## orthorhombic CsYZnSe$_{3}$ (space group Cmcm), valence-band holes
HSE06 with spin–orbit coupling results
absolute Seebeck coefficient S(T = 600 K) at doping level N = 1e+18 cm⁻³: 587 uV/K
absolute Seebeck coefficient S(T = 600 K) at doping level N = 1e+19 cm⁻³: 391 uV/K
absolute Seebeck coefficient S(T = 600 K) at doping level N = 1e+20 cm⁻³: 206 uV/K
absolute Seebeck coefficient S(T = 600 K) at doping level N = 1e+21 cm⁻³: 66 uV/K

## In3GaO6 (space group Ia-3), Ga 2p core level, reference: gallium, in space group 64
r²SCAN results
binding energy E$_{B}$ (E$_{VBM}$ = 0): 1115.41 eV
binding energy shift ΔE$_{B}$: -0.99 eV
initial-state component of the XPS chemical shift: -3.03 eV
final-state relaxation component of ΔBE: 2.04 eV